Calculations on EuNi2Pt3H3 (europium nickel platinum hydride) in P6mm, #183 with r2SCAN meta-GGA yield a mass density of 12.98 g/cm^3, an E_coh per atom of 4.31 eV per atom and a density of states at the Fermi energy of 0.75 per eV per atom.
With r2SCAN meta-GGA, we obtain for NaAgBi2S4 (sodium silver bismuth sulfide) in Imma, #74 a mass density of 6.10 g/cm^3, a decomposition energy (negative if stable) of 10 meV per atom and an E_coh per atom of 3.13 eV per atom.
With r2SCAN meta-GGA, we obtain for MnOs(CN)2 in R-3m, #166 a mass density of 7.29 g/cm^3, a decomposition energy (negative if stable) of 403 meV per atom, an E_coh per atom of 5.83 eV per atom and a density of states at the Fermi energy of 0.33 per eV per atom.
Calculations on Li5Mn3O8 in P1 with r2SCAN+U yield a mass density of 4.05 g/cm^3 and a decomposition energy (negative if stable) of 27 meV per atom.
Calculations on tungsten monoboride (WB) in Pnma, #62 with DFT (PBE) yield a mass density of 15.35 g/cm^3, a decomposition energy (negative if stable) of 28 meV per atom, an E_coh per atom of 7.67 eV per atom and a density of states at the Fermi energy of 0.44 per eV per atom. Experimentally, WB (tetragonal, I41/amd) has a cohesive energy of 7.73 eV per atom (atomization energy from thermochemical data at 298 K). Experimentally, WB (δ, tetragonal, I41/amd) has a density of 16 g/cm³.
With r2SCAN+rVV10, we obtain for molybdenum(IV) chloride (MoCl4) in C2/m, #12 a mass density of 3.44 g/cm^3, a decomposition energy (negative if stable) of 9 meV per atom, an E_coh per atom of 3.41 eV per atom and a density of states at the Fermi energy of 0.37 per eV per atom. Experiment gives MoCl4 (phase not stated) a density of 3.2 g/cm³ and a cohesive energy of 3.37 eV per atom (heats of formation).
Calculations on AlSeI in Pmn21, #31 with r2SCAN+rVV10 yield a mass density of 4.12 g/cm^3, a decomposition energy (negative if stable) of 16 meV per atom and an E_coh per atom of 3.52 eV per atom. In the lab, AlSeI (monoclinic, P21/m) shows a density of 3.3 g/cm³.
Calculations on LiTaO3 in Pnma with r2SCAN meta-GGA yield a mass density of 7.73 g/cm^3, a decomposition energy (negative if stable) of 111 meV per atom and an E_coh per atom of 6.45 eV per atom. Experiment gives LiTaO3 (3m, R3c) a density of 7.45 g/cm³ (single crystal).